cubic NaCl(100) grown on tetragonal PbClF(001) by r2SCAN+rVV10 → work per unit area to separate the interface into two free surfaces 0.481 J m⁻², minimum atom–atom distance between film and substrate 2.67 Å, interface dipole potential -0.621 eV
2D heterostructure WSeS/MoTeS by r2SCAN+rVV10 with HSE06 band edges (remark: this method failed a lab check: barrier for holes) → valence-band offset (bottom layer minus the top layer) -0.312 eV
monoclinic Cu₂CdIn₂Se₅ (copper cadmium indium selenide) [Cm, monoclinic], (312) surface plane by r2SCAN meta-GGA → E_surf 0.41 J m⁻²
rhombohedral CaCN₂(01-12) grown on orthorhombic Ag₂BaSnS₄(100) by r2SCAN+rVV10 → work per unit area to separate the interface into two free surfaces 0.337 J m⁻², minimum atom–atom distance between film and substrate 2.80 Å, interface dipole potential -0.415 eV
tetragonal Tb₂O₂Te(103) grown on cubic BaSnO₃(110) by r2SCAN+rVV10 → work per unit area to separate the interface into two free surfaces 1.20 J m⁻², minimum atom–atom distance between film and substrate 2.16 Å, interface dipole potential -0.571 eV
orthorhombic SiS₂(110) grown on hexagonal MoTe₂(0001), lattice match 2 by r2SCAN+rVV10 → work per unit area to separate the interface into two free surfaces 0.188 J m⁻², minimum atom–atom distance between film and substrate 3.55 Å, interface dipole potential -0.100 eV
tetragonal NbP(101) grown on hexagonal WC(11-20) by r2SCAN+rVV10 → work per unit area to separate the interface into two free surfaces 3.60 J m⁻², minimum atom–atom distance between film and substrate 1.77 Å, work function of the film minus that of the substrate -0.372 eV
trigonal BaMg₂P₂(0001) grown on cubic SrTiO₃(110) by r2SCAN+rVV10 → work per unit area to separate the interface into two free surfaces 0.913 J m⁻², minimum atom–atom distance between film and substrate 1.96 Å, interface dipole potential 0.287 eV
hexagonal WS₂(0001) grown on cubic NaF(100) by r2SCAN+rVV10 → work per unit area to separate the interface into two free surfaces 0.256 J m⁻², minimum atom–atom distance between film and substrate 3.05 Å, interface dipole potential 0.183 eV
Ge/SiGe (Ge content 15.625%) heterojunction, strained to Si₀.₂₅Ge₀.₇₅ (001) by HSE06 with spin–orbit coupling → conduction-band offset (second layer minus the first layer) -0.602 eV, valence-band offset (first layer minus the second layer) 0.576 eV, calculated band gap of the first layer 0.704 eV, calculated band gap of the second layer 0.678 eV
interface between HfSi₂ and AlGaAs₂(001) by r2SCAN with HSE06 band edges (remark: this method failed a lab check: a barrier's change between two contacts on one III–V crystal; this method failed a lab check: a barrier's change between two nitrides or other such compounds on Si or Ge) → φBn 1.01 eV, φBp 0.731 eV
fcc Pt(100) grown on trigonal CaI₂(0001), lattice match 2 by r2SCAN+rVV10 → minimum atom–atom distance between film and substrate 2.66 Å, interface dipole potential 0.914 eV
Fm-3m DyH2(111) on Fm-3m TaN(100) by r2SCAN+rVV10 → work per unit area to separate the interface into two free surfaces 2.27 J m⁻², minimum atom–atom distance between film and substrate 1.90 Å, work function of the film minus that of the substrate -0.101 eV
hexagonal AlB₂(10-11) grown on tetragonal AgYTe₂(101) by r2SCAN+rVV10 → minimum atom–atom distance between film and substrate 2.28 Å, interface dipole potential -0.147 eV
Ni2Rh [Cmcm] by r2SCAN meta-GGA → net spin moment 0.90 μB/atom
Al(111) on BeAl₂O₄(100) by r2SCAN+rVV10 → interlayer distance at the interface 2.02 Å